DFT results

## ZrNbGaC [P-3m1], P3m1 order with 0% unlike pairs
PET-OMat-S (machine-learned potential) results
energy relative to the P-6m2 ordering with 33% unlike pairs: 3.625 meV/atom

## FePt<sub>6</sub>Cu [I4/mmm]
EAM (force field) results
compression modulus: 269 GPa

## Ti<sub>4</sub>Si<sub>5</sub>Ge<sub>3</sub> [Cm]
HSE results
ΔH<sub>f</sub>: -0.51 eV atom⁻¹

## Ti<sub>4</sub>Se<sub>7</sub>Te [P3m1]
LDA results
atomic volume: 20.5 A^3/atom

## Zr<sub>4</sub>NiIn [P4/mcc], at p = 6 GPa
LAK results
theoretical VBM–CBM gap: 0.00 eV

## Fe<sub>2</sub>NiRhGe<sub>8</sub> [Immm]
HSE results
net magnetic moment μ: 0.15 μB/atom

## Si<sub>5</sub>S<sub>6</sub> [C2/m], +1.6% strain along [100], no Poisson relaxation
AM05 results
electronic density of states near the Fermi level (within about 0.4 eV): 0.304 states/eV per atom

## Mg3Cd3S4Se2 [P3m1], -1.5% biaxial strain in the (0001) plane
GAM results
theoretical lowest direct bandgap: 1.319 eV

## Cu3AsS4 [P-43m], +2% biaxial strain in the (111) plane, other dimensions held
GGA-PBEsol results
electronic density of states near the Fermi level (within about 0.2 eV): 0.373 states/eV per atom
E<sub>strain</sub>: 7.944 meV/atom
average in-plane stress (σ<sub>xx</sub> + σ<sub>yy</sub>)/2 (tensile > 0): 3.526 GPa

## Ge<sub>4</sub>Si<sub>3</sub>C [R3m], (11-20) biaxial strain, ε = -3%
PET-OMat-S (machine-learned potential) results
E<sub>strain</sub>: 20.15 meV/atom
average in-plane stress (σ<sub>xx</sub> + σ<sub>yy</sub>)/2 (tensile > 0): -5.667 GPa

## MgGeSe2 [P4/mmm]
HSE results
atomic volume: 21.3 A^3/atom

## NbAu<sub>3</sub> [Pmmn]
r²SCAN results
density: 16.34 g/cc
average distance from each atom to its closest neighbor: 2.804 angstrom
lattice constant a: 4.726 angstrom
unit-cell parameter b: 6.109 angstrom
c-axis length: 4.814 angstrom
average Nb-site bond length (12 nearest neighbors): 2.905 angstrom